Calculated properties

| formula | space group | system | theory | remark | result |
|---|---|---|---|---|---|
| bare NiAl(110) surface | - | surface Al atom (bonded to 6 Ni and 4 Al, and to C of the adsorbate; level with the adsorbate-free surface's top heavy atom; one of 2 alike) beside intact adsorbed CF, adsorbed at a surface density of 1.08 × 10¹⁴ per cm² | RPBE ΔSCF on r²SCAN+rVV10 geometries | its lab check passed, but had no case like this; at best metastable, as a reacted form is lower | EB(Al 2p3/2) − EB(substrate Al 2p3/2) 0.10 eV |
| interstitial O2 in an amorphous In–Ga–Zn oxide with atomic ratio In:Ga:Zn = 1:3:6 | - | - | DD-PBE0 | a learned potential made the glass; not checked against measurements, and a related check on crystals missed | standard deviation over sites beside voids of the effective correlation energy U 0.40 eV |
| gas-phase reaction W(NtBu)2F2 → W(NtBu)2F + F | - | - | a collision-limit estimate on CCSD(T)//PBE0-D3(BJ) | not checked against measurements | log₁₀ of the upper-bound high-pressure-limit rate coefficient in s⁻¹ at 200 °C -43.5; log₁₀ of the upper-bound high-pressure-limit rate coefficient in s⁻¹ at 300 °C -32.7; log₁₀ of the upper-bound high-pressure-limit rate coefficient in s⁻¹ at 400 °C -25.2 |
| zircon (ZrSiO4) | - | P atom occupying a Si lattice site (P_{Si}) | HSE06 | a charge may not be stable; this method missed its lab check | q_min (lowest stable charge state) -2 e |
| gaseous WEtCl5 | - | name: pentachloro(ethyl)tungsten | ωB97M-V//ωB97X-D3(BJ) | - | W 5d weight in the excess-electron MO of the relaxed anion 66 %; Cl 3p weight in the excess-electron MO of the relaxed anion 30 %; root-mean-square radius of the excess electron's orbital at the optimized anion geometry 1.8 Å |
| isolated Cu atom adsorbed on Co(0001) covered by two pseudomorphic Ni overlayers | - | - | transition-state theory on r²SCAN+rVV10 with RPBE's prefactor | not checked against measurements; the added element's arrangement is assumed | hopping rate per path in the easiest direction at 25 °C 6.6e+10 s⁻¹ |
| an adlayer of CH3C on Al-terminated Al3Ti(110) | - | 1.4 nm² cell | rev-vdW-DF2 | - | work function Φ at 5.0 nm⁻² 3.84 eV |
| gas-phase ion-pair formation e⁻ + Hf(NEtMe)2 → Hf(NEtMe)⁺ + NEtMe⁻ + e⁻ | - | - | ωB97M-V//ωB97X-D3(BJ) | not checked against measurements | 0 K thermochemical limit for the reaction 9.03 eV |
| RuAl(110) slab with one Ti atom substituted at the Al site 2.1 Å below its Al/Ru-terminated surface | - | - | rev-vdW-DF2 | this method missed its lab check on pure metals | substitution energy of Ti for Al relative to bulk Ti and bulk Al -0.67 eV; seg. energy (ref. like site at depth 4.2 Å, negative favors this site) -0.04 eV |
| CCH2CH2CCCH2CHC(a) → CCH2CH2C(a) + CCH2CHC(a) on oxygen-precovered iridium (211) at 3.7 O nm⁻² | - | lateral cell area: 1.09 nm² | rev-vdW-DF2 | not checked against measurements; the layer rearranges into a higher form than its reference, and a lower one may exist | reaction energy E_rxn, non-interacting separate adsorbates -0.53 eV |
| gaseous OsH3⁻ | - | triplet, anion of: osmium trihydride | B2GP-PLYP-D3(BJ)//ωB97X-D3(BJ) | a ground state's spin is unsure | electronic energy difference (singlet minus triplet) -0.03 eV; electronic energy of the S = 2 state relative to the S = 1 state 0.47 eV |
| the gas-phase reaction [V(SH)4]2 → 2 V(SH)4 | - | - | r²SCAN-D4//PBE0-D3(BJ) | not checked against measurements; a ground state's spin is unsure | enthalpy change of dissociation at 298 K 70.1 kJ mol⁻¹ |
| Ca–Ta pair (neutral atoms, isolated) | - | best candidate found for the electronic ground state | scalar-relativistic r²SCAN | - | energy of the HOMO with the atoms 1.3 Å apart -2.88 eV; energy of the HOMO with the atoms 1.4 Å apart -2.80 eV; energy of the HOMO with the atoms 1.5 Å apart -2.69 eV; energy of the HOMO with the atoms 1.6 Å apart -2.67 eV; energy of the HOMO with the atoms 1.8 Å apart -3.33 eV; energy of the HOMO with the atoms 2 Å apart -3.29 eV |
| amorphous indium gallium zinc oxide with an atomic ratio of In:Ga:Zn = 10:1:1 | - | In atom (bonded to 5 O at 2.12 to 2.19 Å), no defects, quench #3 | r2SCAN | such values missed their lab check, which had only other elements; a learned potential made the glass | QCC C_Q for In-115 166 MHz; electric field gradient asymmetry parameter 0.75 |
| gaseous IrO2Br2 | - | name: dibromodioxoiridium | binary-encounter-Bethe (BEB) theory on Hartree-Fock orbitals with an ωB97M-V threshold | not checked against measurements; its ionization threshold is unsure; Hartree-Fock's electronic state may differ from DFT's | 70 eV total electron ionisation (EI) cross-section 13.6 Å²; 100 eV total electron ionisation (EI) cross-section 13.4 Å²; 200 eV total electron ionisation (EI) cross-section 10.9 Å²; 500 eV total electron ionisation (EI) cross-section 6.53 Å²; 1000 eV total electron ionisation (EI) cross-section 4.00 Å² |
| free-standing (110) film of 16 cation layers cut from zinc blende (F-43m) GaN | - | Miller indices referred to a 4.5 × 4.5 × 4.5 Å cell, clean surface | r²SCAN+rVV10 | not checked against measurements | surface energy (mean of both faces) 2.3 J m-2; ΔE vs. bulk WZ (P63mc) 266.0 meV per cation; energy of the crystal that it was cut from relative to the bulk wurtzite (P63mc) phase 13.6 meV per cation; abs. face-to-face vacuum-level offset 0.00 eV |
| dried amorphous SiO2, with strained, exposed Si and 1.4 free OH per nm² | - | N atom (in C4H13N2Si; bonded to 2 C and Si; one of 2 alike) of reacted SiH(NMe2)3 (split into C4H13N2Si (on O) and C2H6N (on Si)), coverage 0.69 per nm² | PBEsol ΔSCF on r²SCAN+rVV10 geometries | its lab check passed, but had no case like this; one small patch, and a learned potential made the glass; the surface is metastable, as it has a lower form; other products may be lower | nitrogen 1s ionisation energy referred to the adsorbate-free surface's vacuum level after calibration against a single measured line 404.27 eV |
| wurtzite BeO | P63mc | interstitial H, charge -1, atom: Be with 4 O at 1.58 to 1.67 Å, 3.2 Å from the defect | r²SCAN ΔSCF | such values missed their lab check, which had only other elements | binding-energy shift of the Be 1s photoemission peak from its position in the defect-free material -0.75 eV; initial-state contribution to the Be 1s core-level shift relative to the perfect crystal -0.74 eV; screening contribution to the Be 1s binding-energy shift with respect to the pristine crystal -0.01 eV |
| Y,Si-codoped polar orthorhombic (Pca2_1) HfO2 with Y on 6.25% and Si on 3.12% of the cation sites and compensating vacancies on 1.56% of the O sites | - | 0 GPa, one Hf29Y2SiO63 quasirandom supercell, spatially uniform +P to −P switching, cross-plane oxygen motion through Pbcm | r²SCAN+rVV10 | this method missed its lab check; real films switch at far lower fields | forward intrinsic coercive field (maximum-slope estimate from the switching path) 20.5 MV/cm; theoretical intrinsic coercivity from the steepest slope of the polarization-reversal path, backward 22.2 MV/cm |
| rutile-structured TiO2 with Ti-site Hf substitution (1 in 8 f.u.) | - | C2/m film in (110) orientation, strained -2% along both in-plane directions | HSE06 on r²SCAN+rVV10 geometries | not checked against measurements; for one orientation of the dopants | theoretical VBM–CBM gap 3.5 eV |
| Hf(NEtMe)4 adsorbed on bare InP(110) | - | non-dissociative adsorption, θ = 0.68 nm⁻² | r²SCAN+rVV10 | - | adsorbate charge state from Bader charge analysis (net charge, electron gain negative) 0.09 e; E_vac(after adsorption) − E_vac(before adsorption) -1.06 eV |
| InGaZnO4 (amorphous, low density, 5.24 g/cm³) | - | Zn atom (bonded to 3 O; 3.97 Å from the defect) at an O vacancy holding two H (charge 0; as two H on metals; the missing O was bonded to 2 Ga and 1 Zn; nearest metals Zn at 1.7 Å, Ga at 2.0 Å, Ga at 2.7 Å, Zn at 2.8 Å and Zn at 3.5 Å) | HSE06 on r²SCAN geometries | such values missed their lab check; a learned potential made the glass; includes a lasting rearrangement of the glass | QCC C_Q for Zn-67 54.5 MHz |
| HfO2/SiO2 on Si(001) | - | Si atom (bonded to 1 O at 1.66 Å and 3 Si at 2.33 to 2.43 Å; 5.1 Å from the defect's centre; 0.5 Å into the Si from the Si/SiO2 interface at the channel's upper face) at interstitial H (charge +1; 0.9 Å into the Si from the Si/SiO2 interface at the channel's upper face) in a stack | HSE06 ΔSCF | atoms' shifts narrowly missed their lab check; one small model of the interface; the frozen core made Si's shifts 12% too large in test molecules | binding-energy shift of the Si 2p photoemission line from its mean position in the defect-free Si interior 1.43 eV |
| fcc Rh(001)/O/fcc Rh(001) junction with 6.9 O atoms per nm² | - | lower layer first, close-packed rows parallel | PBEsol | the same calculation in r2SCAN missed its lab check; an idealized interface; the parted faces rebuild; a lower structure may exist | W_sep (weakest cleavage plane) 3.21 J m-2 |
| initially adsorbate-free β-Ga2O3(010) surface in a rearranged configuration, with O atoms replaced at an areal density of 5.1 nm⁻², each by 2 Cl | - | reaction O(surface) + 2 HCl(g) → 2 Cl(surface) + H2O(g), A = 1.37 nm² per surface cell | rev-vdW-DF2//r²SCAN+rVV10 | not checked against measurements; a rebuilt layer, which a real surface needn't reach | coverage-averaged reaction energy, 0 → this coverage -1.73 eV; mean energy change of the reaction on going from 2.9 nm⁻² to this coverage -1.25 eV |
| hydroxyl-covered monoclinic HfO2(-111) with OH densities of 2.3 nm⁻² (terminal) and 2.3 nm⁻² (bridging) | - | surface O atom (bonded to 2 Hf, and to Hf of the adsorbate; 0.7 Å below the adsorbate-free surface's top heavy atom) beside the adsorbed product of the step (O)2Hf(C5H5)(NMe2)* + H2O → (O)2Hf(C5H5)(OH)* + HNMe2 (earlier: HfCp(NMe2)3 binds at O-H and loses NMe2 as HNMe2, then the grafted group loses NMe2 as HNMe2 to another O-H), adsorbed at a surface density of 0.76 × 10¹⁴ per cm² | r²SCAN+rVV10 | the product may have lower forms | shortest O–Hf bond length 2.10 Å; O-Hf bond length (max) 2.11 Å; bond length between surface O and adsorbate Hf 2.07 Å |
| PH3 adsorbed on the β-Si3N4(0001) surface bearing 6.0 F and 6.0 NH groups per nm² | - | non-dissociative adsorption, θ = 0.67 nm⁻² | r²SCAN+rVV10 | not checked against measurements | adsorbate binding energy Eb (more negative = stronger binding) -0.31 eV |
| molybdenum thermal ALD on the Mo(321) surface by alternating MoCl4 and HCOOH pulses | - | doses: 10 Pa for 2 s then 100 Pa for 10 s, with 5 s purges | a mean-field microkinetic model on rev-vdW-DF2 (worse than guessing on published processes) | this model missed its lab check; every site acts as a step edge in the model; no growth of Mo; that may be false, as this functional puts deposition too far uphill | net number of Mo atoms deposited per unit area per cycle at 100 °C 0.00 atoms/nm²; net number of Mo atoms deposited per unit area per cycle at 400 °C -0.041 atoms/nm² |
| H_i in a-In-Zn-O (In:Zn = 1:3) | - | N = 153 atoms, sample 5 | HSE06 | a learned potential made the glass; the activation energy is too high, to judge by measurements; the highest saddle's energy is only estimated | percolation threshold energy for long-range hopping above the most stable site, charge state +1 1.45 eV |
| amorphous indium gallium zinc oxide with an atomic ratio of In:Ga:Zn = 4:2:3 | - | O atom (bonded to 1 In, 1 Ga and 2 Zn; 2.86 Å from the defect) at interstitial H (charge -1; as H on metal; nearest metals In at 2.0 Å, In at 2.0 Å, In at 2.3 Å, Zn at 3.0 Å and Zn at 3.0 Å) | r2SCAN | not checked against measurements; a learned potential made the glass; usually not the lowest form at this charge; includes a lasting rearrangement of the glass; without the cell's charged background, about 0.2 eV higher per unit of positive charge; with the core hole its sign may differ | ΔEB(O 1s, initial state) with respect to the pristine-film O average 0.22 eV; O 1s BE shift (initial state only, same atom, defective minus pristine) 0.16 eV |
| OH-terminated a-WO3 (4.1 OH/nm²) as a model for tungsten native oxide | - | reaction O-H* + RuO4 → O* and (RuO4·H)*, slab cell with a surface area of 1.46 nm² | rev-vdW-DF2//r²SCAN+rVV10 | r2SCAN+rVV10 missed its lab check on barriers; one patch of a glass that a learned potential made | activation barrier from the adsorbed state 1.19 eV; ΔE‡ relative to the separated reactants 0.70 eV |
| the aqueous reaction H2O + B(OH)2(OB(OH)2) → B(OH)3 + B(OH)3 | - | undissociated molecules at 1 mol/L in pure water, no explicit solvent | r²SCAN-D4/SMD//B3LYP-D4 | checked against only a few measurements | ΔG_rxn at 25 °C -19.2 kJ mol⁻¹ |